Computed values

When the band of the wag of CH2 bonded to C and three Mo (one mode per cell) at the reacting site before the step Et* + H* → C2H6 (earlier: C2H6 dissociates at a bond to H) on clean Mo(110) surface (cell area 1.1 nm²) is calculated with r2SCAN+rVV10, the share of the named motion in the band is 68 %. We ran r2SCAN+rVV10 on the band of the twist of CH2 bonded to two C (mixed with the twist of CH2 bonded to C and N; the higher in wavenumber of 2 such; one mode per cell) at the reacting site after the step O-H* + SiMe3(NC4H8) → O-SiMe2(NC4H8)* + CH4 on amorphous SiO2 with 4.1 OH per nm² (1.5 nm² cell) (remark: one small patch, and a learned potential made the glass; the product may have lower forms) and found that its share of the named motion in the band is 28 %.